Calculated properties

* YInV₂O₈ (I-4m2): DFT (PBEsol) (remark: without LO-TO splitting) highest zone-center phonon 920 cm-1
* LiRuO₃ (Pnma): MACE-MPA-0 (machine-learned potential) (remark: without LO-TO splitting) highest zone-center phonon 650 cm-1
* Co₂Pt₂Ni₃ (C2/m): EAM (force field) (remark: without LO-TO splitting) highest zone-center phonon 263 cm-1
* InGa₅Se₅S (Cm): PET-MAD-S 1.6+D3(BJ) (machine-learned potential) (remark: without LO-TO splitting) highest zone-center phonon 331 cm-1